DFT results

clean (100) surface of germanium with p(2×2) ordering of buckled dimers, surface Ge atom (bonded to 3 Ge, and to C of the adsorbate; 0.5 Å below the adsorbate-free surface's top heavy atom) beside intact adsorbed Pt(MeCp)Me3, 0.78 nm⁻² coverage
functional: PBEsol ΔSCF on r²SCAN+rVV10 geometries
remark: its lab check passed, but had no case like this; partly dissociated, with a bond stretched by over 18%; a 3p hole stands in for the 3d one; at best metastable, as a reacted form is lower
BE(Ge 3d5/2) relative to E_vac of the surface prior to adsorption (single-line experimental calibration): 33.91 eV
ΔBE(Ge 3d5/2) vs. the substrate peak: 0.08 eV